Calculated properties

AuSn5P4 in I4/mmm, (100) surface, 7.8 Å film by r2SCAN (remark: doubtful) => density of states N(E) averaged over approximately E_F ± 0.2 eV 0.350 states/eV per atom
YFe4Ge2, (100) film, about 7 Å thick, with Pb for the outermost Ge by PBEsol => density of states N(E) averaged over approximately E_F ± 0.2 eV 0.930 states/eV per atom, spin polarization near E_F -13.46 %, maximum local spin moment 1.961 Bohr magnetons
CrMo2N4V in P3m1, (11-20) surface plane, film 5.5 angstroms in thickness by r2SCAN+rVV10 => density of states N(E) averaged over approximately E_F ± 0.2 eV 0.650 states/eV per atom
Ir3Mg2Sb, (10-10) thin film, thickness: approx. 8 Å, indexing: ordered cell by optB88-vdW => density of states N(E) averaged over approximately E_F ± 0.2 eV 0.661 states/eV per atom
Al3V5 in I-4m2, (100) surface plane, film 9.2 angstroms in thickness by optPBE-vdW => density of states N(E) averaged over approximately E_F ± 0.2 eV 0.946 states/eV per atom
MnP-type nickel monosilicide in Pnma, (001) surface plane, film 13.8 angstroms in thickness by PBEsol => density of states N(E) averaged over approximately E_F ± 0.2 eV 0.386 states/eV per atom
CrMnV2 in Fm-3m, (110) surface plane, film 6.1 angstroms in thickness by vdW-DF2 => density of states N(E) averaged over approximately E_F ± 0.2 eV 1.375 states/eV per atom
Ge6Nb2Ta in C222, (001) surface plane, film 20.2 angstroms in thickness by PBEsol => density of states N(E) averaged over approximately E_F ± 0.2 eV 0.568 states/eV per atom